At the hybrid DFT (HSE06) level, Na on the Zn site in MgSe4Zn3 (space group P-43m) (chemically ordered alloy) shows a distance from the Na atom to its nearest neighbour, Se (charge +1) of 2.59 Å, a displacement of the Na atom from the lattice site (charge +1) of 0.76 Å, a distance from the Na atom to its nearest neighbour, Se (charge 0) of 2.69 Å, a displacement of the Na atom from the lattice site (charge 0) of 0.14 Å, a distance from the Na atom to its nearest neighbour, Se (charge -1) of 2.68 Å and a displacement of the Na atom from the lattice site (charge -1) of 0.02 Å.